{"compound": "Cl5 La6 Ni1 O13 W2", "space_group": "P-1", "system": "(010) facet", "method": "r2SCAN+rVV10", "surface energy per unit area [J/m2]": 0.77}
{"compound": "PaV2Si2C", "space_group": "I4/mmm", "system": "(116) surface", "method": "r2SCAN meta-GGA", "surface energy per unit area [J/m2]": 2.06}
{"compound": "In1 Mo3 Re3 Se2 Te6", "space_group": "R3", "system": "(11-23) facet", "method": "r2SCAN+rVV10", "surface energy per unit area [J/m2]": 0.51}
{"compound": "TlScSe₂ (thallium scandium selenide)", "space_group": "R-3m", "system": "(0001) facet", "method": "r2SCAN+rVV10", "remark": "may be polar", "surface energy per unit area [J/m2]": 0.82}
{"compound": "rock-salt zirconium carbide", "system": "(100) facet", "method": "r2SCAN+rVV10", "surface energy per unit area [J/m2]": 1.98, "experimental value": "ZrC (Fm-3m): mean surface energy = 0.9 J/m²"}
{"compound": "B1 Nb12 Si11", "space_group": "Amm2", "system": "(001) facet", "method": "GGA-PBEsol", "surface energy per unit area [J/m2]": 1.98}
{"compound": "Y₃Ni₈Ge₈ (yttrium nickel germanide)", "space_group": "I4/mmm", "system": "(001) facet, NSP calculation", "method": "r2SCAN meta-GGA", "surface energy per unit area [J/m2]": 0.77}
{"compound": "TaVMo₄ intermetallic", "space_group": "Cmmm", "system": "(131) facet", "method": "r2SCAN meta-GGA", "surface energy per unit area [J/m2]": 3.01}
{"compound": "Ba₈Pt₃Bi₃ intermetallic", "space_group": "R3", "system": "(13-41) facet", "method": "r2SCAN+rVV10", "surface energy per unit area [J/m2]": 0.57}
{"compound": "Sc6RuTe2", "space_group": "P-62m", "system": "(21-31) surface", "method": "DFT-LDA", "surface energy per unit area [J/m2]": 1.31}
{"compound": "Zr2Se3S3", "space_group": "P21/m", "system": "(001) surface", "method": "r2SCAN meta-GGA", "surface energy per unit area [J/m2]": 0.04}
{"compound": "CuHf₂N₃ (copper hafnium nitride)", "space_group": "R-3m", "system": "(0001) facet", "method": "r2SCAN meta-GGA", "surface energy per unit area [J/m2]": 1.42}
{"compound": "potassium trichlorostannate (KSnCl₃)", "space_group": "Pna2₁", "system": "(001) facet", "method": "r2SCAN+rVV10", "remark": "perhaps lowered by a distortion", "surface energy per unit area [J/m2]": 0.27}
{"compound": "FeB-type titanium monosilicide", "system": "(110) facet", "method": "r2SCAN meta-GGA", "surface energy per unit area [J/m2]": 1.91}
{"compound": "C54 TiSi2", "space_group": "Fddd", "system": "(001) surface", "method": "r2SCAN meta-GGA", "surface energy per unit area [J/m2]": 2.00}
{"compound": "CaLaLuO2F4", "space_group": "P3m1", "system": "(11-20) surface", "method": "r2SCAN meta-GGA", "surface energy per unit area [J/m2]": 0.84}